Calculated properties

Compound, Space group, Theory, Remark, Formation energy [eV/atom], lab value
NbC, P63/mmc, PBE, doubtful: it includes the strain energy of another functional's geometry, -0.54, "NbC (cubic face-centered, Fm-3m): formation enthalpy -33.7 kcal/mol"